Simulation summary

| crystal | symmetry | system | functional | remark | result | expt. |
|---|---|---|---|---|---|---|
| zinc diarsenide | P4_32_12 | (001) surface plane, d_slab = 14.5 Å | HSE06 | - | mean nearest-neighbour distance 2.420 angstrom; distance between the top and bottom atomic planes of the slab 12.84 angstrom; minimum interatomic distance 2.399 angstrom | - |
| PtAg2Cu3 | Pmmm | (110) surface plane, d_slab = 8.8 Å | HSE06 | - | E_vac − E_F 4.7 eV | - |
| Cs2Zn3S4 | Ibam | neutral Cs vacancy, 36-atom cell | r²SCAN | - | computed width of the largest electronic gap close to E_F 3.488 eV; computed energy separation between the highest filled and lowest empty states 0.000 eV | - |
| Heusler-type trimanganese silicide | - | - | r²SCAN | doubtful: the run may have ended in a false, metastable or unconverged electronic or spin state | unit-cell parameter a 5.570 angstrom | a = 5.726 Å (DO3, powder, X-ray diffraction) |
| Ti3SiCN | P-3m1 | neutral nitrogen vacancy (V_N), supercell size: 48 atoms | HSE06 | - | DOS near E_F (about ±0.4 eV) 0.276 states/eV per atom | - |
| UWC2 | Pnma | - | MACE-MPA-0 (machine-learned potential) | - | ΔE_f -0.4 eV/atom | - |
| Ti4CO5 | C2/m | (100) surface plane, d_slab = 6.1 Å | r²SCAN | - | surface energy γ 0.8 J m⁻² | - |
| CdInAlSe4 | I-4 | selenium-site sulfur (S_Se), 1 of 20 replaced | DD-RSH-CAM | - | computed width of the largest electronic gap close to E_F 2.865 eV; computed energy separation between the highest filled and lowest empty states 2.865 eV | - |